DFT results

Within r2SCAN, the (112) surface plane of Bi₂Mn₃Sr₂O₂ [I4/mmm, tetragonal] (terminated by a half-occupied layer of Mn over Sr) is found to have an electron work function of 3.33 eV. Within r2SCAN, the (001) surface plane of ordered TiGe₀.₂₅Si₀.₇₅ [P2₁/m, monoclinic] (terminated by Ti over Si) is found to have an electron work function of 2.93 eV. The (103) surface plane of Pd₂Fe [I4/mmm, tetragonal] (terminated by Pd2Fe over Pd2Fe) was studied in r2SCAN, where its electron work function equals 4.71 eV. Within r2SCAN, the (100) surface plane of CoCr₃ [Pm3̄n, cubic] (terminated by Cr over Cr₂Co) is found to have an electron work function of 3.80 eV. Within r2SCAN, the (001) surface plane of Au₂Ag₄Ba₃ [C2/m, monoclinic] (terminated by Ag over Ba) is found to have an electron work function of 2.75 eV. Within r2SCAN, the (101) surface of ErZn12 [I4/mmm] (ending in Zn over 4 Zn) is found to have an electron work function of 4.44 eV. The (210) surface plane of TiAl₃N₄ [Pm3̄m, cubic] (terminated by AlTiN₂ over Al₂N₂) was studied in r2SCAN, where its electron work function equals 2.67 eV. The (0001) surface plane of ordered HgTe₀.₈S₀.₂ [R3m, rhombohedral] (terminated by Hg over S) was studied in r2SCAN+rVV10, where its electron work function equals 4.07 eV.